Computed values

## layered hexagonal (held flat) AlN with In on 8.33% of the cation sites, clamped to the wurtzite phase's (0001) plane at -3% biaxial strain, one quasi-random Al44In4N48 cell
HSE06 on r2SCAN+rVV10 geometries results
remark: not checked against measurements
ΔEv (Ev minus that of the wurtzite film, anion-referenced): 0.84 eV
conduction band minimum relative to that of the wurtzite film, aligned at the anions: -0.18 eV

## non-crystalline In–Ga–Zn oxide with [In]:[Ga]:[Zn] = 1:2:1, In atom (bonded to 6 O; 3.98 Å from the defect) at an O vacancy (charge +2; the missing O was bonded to 2 In and 1 Ga; nearest metals Ga at 2.0 Å, In at 2.0 Å, In at 2.9 Å, In at 3.4 Å and Ga at 3.5 Å)
r2SCAN meta-GGA results
remark: such values missed their lab check, which had only other elements; a learned potential made the glass; includes a lasting rearrangement of the glass
¹¹⁵In C_Q: -175 MHz
EFG tensor asymmetry: 0.81

## two-atom system of uncharged Zr and Hg in free space, lowest electronic state found, head-on collision, by centre-of-mass energy
scalar-relativistic r2SCAN results
remark: not checked against measurements; r2SCAN's free Zr atom has a configuration that isn't the lowest in CCSD(T)
distance of closest approach r0 at E = 1 eV: 2.271 angstrom
distance of closest approach r0 at E = 3 eV: 2.085 angstrom
distance of closest approach r0 at E = 10 eV: 1.811 angstrom
distance of closest approach r0 at E = 30 eV: 1.530 angstrom
distance of closest approach r0 at E = 100 eV: 1.227 angstrom

## ScSi (scandium monosilicide) [Cmcm], randomly distributed Sc vacancies, 6.2 per 100 lattice sites, or 12% of the Sc sites
LDA on PBEsol geometries results
density of states at the Fermi level: 0.54 states/(eV atom)

## CHCHCHCHCCH(ads) → CHCHCH(ads) + CHCCH(ads) on PtSi(011) with Si termination, axes b < a < c
RPBE//rev-vdW-DF2 results
remark: not checked against measurements
ΔEr (each adsorbed species calculated separately): 0.12 eV

## reaction HF + Ge(SiH3)2(OSiH3)2 → GeF(SiH3)(OSiH3)2 + SiH4 in aqueous solution, undissociated molecules at 1 mol/L in pure water, no explicit solvent
LC-ωPBE-D3(BJ)/SMD//B3LYP-D4 results
remark: checked against only a few measurements; the continuum hydrates HF too weakly
G(products) − G(reactants) at 25 °C: -57.7 kJ mol⁻¹

## hydroxylated (-111) face of monoclinic-phase HfO2 bearing 2.3 terminal and 2.3 bridging OH groups per square nanometer, surface O atom (bonded to 2 Hf; accepting an H bond from N; 0.7 Å below the adsorbate-free surface's top heavy atom) beside reacted Sn(NMe2)4 (turned into C8H25N4Sn (with H from the slab, on Hf and O)), coverage 0.76 per nm²
r2SCAN on r2SCAN+rVV10 geometries results
remark: other products may be lower
ground-state partial charge on O from Bader analysis: -1.25 e
Bader charge of O with the core hole (hole charge included): -0.76 e

## amorphous InGaZnO4, Zn atom (bonded to 4 O; 3.33 Å from the defect) at interstitial H (charge -1; as a hydroxyl; nearest metals Ga at 2.4 Å, Zn at 2.6 Å, In at 2.8 Å, Ga at 3.1 Å and Zn at 3.3 Å)
HSE06 on r2SCAN geometries results
remark: such values missed their lab check; a learned potential made the glass; metals trap two of the electrons, and in HSE06 such forms are almost never as stable as charge +1; includes a lasting rearrangement of the glass
C_Q(⁶⁷Zn): 28.2 MHz

## In-Ga-O in the amorphous phase (In:Ga at. ratio 1:2), O atom (bonded to 1 In and 3 Ga; 3.16 Å from the defect) at an O vacancy (charge 0; the missing O was bonded to 1 In and 2 Ga; nearest metals Ga at 1.6 Å, Ga at 1.7 Å, In at 2.2 Å, In at 3.3 Å and Ga at 3.5 Å)
r2SCAN meta-GGA results
remark: such values missed their lab check; a learned potential made the glass
oxygen-17 quadrupolar coupling C_Q: 2.07 MHz
EFG tensor asymmetry: 0.58

## dissociative electron attachment to gas-phase RhOI yielding RhI⁻ + O
CCSD(T)//ωB97X-D3(BJ) results
remark: not checked against measurements; some of this molecule's thresholds have a large triples correction; spin-contaminated
minimum energy thermochemically required for the reaction at 0 K: 2.19 eV

## periclase (magnesium monoxide), K_{Mg} defect, charge -1, no free-carrier scattering, 1e20 defects/cm³
r2SCAN + T-matrix and Boltzmann transport results
remark: this method missed its lab check on dopants that give free carriers; the defect's scattering is probably a little low
relative lowering of the 300 K lattice thermal conductivity: 21 %
additional thermal resistivity at 300 K: 5.0 m K/kW

## aqueous reaction between H2O and the [SiH2(OH)(BH3)]⁻ anion yielding SiH2(OH)2 and [BH4]⁻, undissociated molecules at 1 mol/L in pure water, no explicit solvent
LC-ωPBE-D3(BJ)/SMD//B3LYP-D4 results
remark: checked against only a few measurements
G(products) − G(reactants) at 25 °C: -93.5 kJ mol⁻¹

## reaction AlH2(iPr-amd)* → AlH(iPr-amd)* + H* on Co(0001), iPr-amd: N,N'-diisopropylacetamidinate
r2SCAN+rVV10//rev-vdW-DF2 results
remark: this method puts whole depositions too far uphill
ΔEr (each adsorbed species calculated separately): 0.18 eV

## P42/nmc-phase Hf0.5Zr0.5O2 whose cation sites are 12.5% Ga and whose O sites are 3.12% vacant, the vacancies compensating the dopant, clamped to the polar phase's (111) plane at +2% biaxial strain, in its own lowest orientation, one quasi-random Hf14Zr14Ga4O62 cell
r2SCAN+rVV10 results
remark: the tetragonal cell is distorted, and is tetragonal only on average
average Bader charge of Ga: 1.98 e
average Bader charge of Hf: 2.73 e
average Bader charge of Zr: 2.69 e
average Bader charge of O: -1.35 e

## TiSi2 (titanium disilicide) [Fddd], V_Si–F complex, F next to 2 Ti and 1 Si
r2SCAN meta-GGA results
d_min(F-Ti): 2.06 angstrom
d_min(F-Si): 2.66 angstrom
F offset from the closest perfect-lattice Si position (a vacancy): 0.50 angstrom

## gas-phase dissociative ionization e⁻ + Mo(OMe)3 → Mo(OMe)2 + OCH3⁺ (rearranged) + 2 e⁻
ωB97M-V//ωB97X-D3(BJ) results
remark: not checked against measurements; a ground state's spin is unsure
minimum energy thermochemically required for the reaction at 0 K: 11.00 eV

## (0001) surface of ruthenium carrying 4.0 Cl per nm² on the terrace, etch step *RuO2Cl + *Cl → RuO2Cl2(g) (the Ru is an adatom, and takes Cl from the terrace), 1.01 nm² cell
r2SCAN+rVV10 results
Ru-Cl separation at the saddle point (bond formed in the reaction): 3.21 angstrom
r‡(Ru-Cl), shorter of two cleaved bonds: 3.34 angstrom
Ru-Cl distance at the transition state, a bond that the reaction breaks, longer of two: 3.42 angstrom
minimum possible magnitude of the TS imaginary frequency: 100 cm-1

## clean TiN (100) facet, (cyclopentadienyl)tris(dimethylamido)hafnium adsorbed, 1.16 nm² cell
transition-state theory on rev-vdW-DF2//r2SCAN+rVV10 results
remark: not checked against measurements; crowded by its periodic images
Ea(molecular desorption, 250 °C) in the Arrhenius rate law: 1.53 eV
log10 of the molecular desorption rate constant in s⁻¹ at 150 °C: 5.0
log10 of the molecular desorption rate constant in s⁻¹ at 250 °C: 8.5
log10 of the molecular desorption rate constant in s⁻¹ at 350 °C: 10.8
log10 of the molecular desorption rate constant in s⁻¹ at 450 °C: 12.5

## Ir(111) with adsorbed CO
r2SCAN+rVV10//rev-vdW-DF2 results
remark: the same calculation in rev-vdW-DF2 missed its lab check
adsorption energy E_ads (negative = bound): -2.43 eV
formation energy w.r.t. CH4(g) + H2O(g) + H2(g): 0.64 eV

## amorphous HfO2 on monolayer WSe2, O dangling bond (backed by two Hf) (charge -1; 1.5 Å into the amorphous HfO2 from the interface; nearest its centre are O at 0.0 Å, Hf at 1.9 Å and Hf at 2.0 Å) in a stack
PBEsol on HSE06+D3(BJ) geometries results
remark: atoms' shifts narrowly missed their lab check; one small model of the interface
initial-state O 1s binding energy shift due to the defect, for a single atom 2.9 Å from the defect centre: -0.26 eV
initial-state O 1s binding energy shift due to the defect, for a single atom 3.0 Å from the defect centre: -0.30 eV
initial-state Se 3d binding energy shift due to the defect, for a single atom 3.1 Å from the defect centre: -0.33 eV
initial-state Hf 4f binding energy shift due to the defect, for a single atom 3.5 Å from the defect centre: -0.23 eV
mean initial-state O 1s core-electron binding energy shift (ΔCEBE) induced by the defect on 2 atoms lying 3.9 Å from its centre: -0.27 eV
defect-induced initial-state O 1s binding-energy shift for one atom 4.0 Å from the defect center (lower-valued of 2 site types at that distance): -0.30 eV

## N on the clean (-111) surface of monoclinic ZrO2, coverage 0.75 per nm²
ωB97M-V//r2SCAN+rVV10 results
remark: not checked against measurements; a bond of the surface opens
adsorption energy (negative if bound): -1.90 eV
binding energy relative to ½ N2 (negative = more stable than ½ N2): 3.10 eV

## H-covered W(110) at a coverage of 7.1 H atoms/nm², starting from the clean surface, removal of one surface atom as W(g), 0.85 nm² cell
r2SCAN+rVV10 results
remark: not checked against measurements; an upper bound
energy required for removal at the least strongly held site found, any ligands being taken from the surface: 10.00 eV

## a-WO3 vs. a-SiO2 substrate pair (the former modeling W native oxide with 4.1 OH/nm², the latter with 4.1 OH/nm²), initial uptake of MoCl5 after the inhibitor bis(dimethylamino)dimethylsilane (100 Pa; a full layer wherever it stays), precursor at 10 Pa
transition-state theory on optB88-vdW//r2SCAN+rVV10 (no better than guessing on published processes) results
remark: r2SCAN+rVV10 missed its lab check on sticking probabilities; first steps on ideal surfaces, not a film's selectivity; one patch of a glass that a learned potential made; the slab has a lower form; this approach missed its lab check on selectivity; uptake on oxidised W may be too high
decades of uptake selectivity, oxidised W over SiO2, at 250 °C: 6.3

## non-crystalline In–Ga–Zn oxide with [In]:[Ga]:[Zn] = 1:3:6, O atom (bonded to 2 Ga and 1 Zn at 1.81 to 1.97 Å), defect-free, quenched sample 1
LAK on r2SCAN geometries results
remark: such values missed their lab check; a learned potential made the glass
oxygen-17 quadrupolar coupling C_Q: 5.35 MHz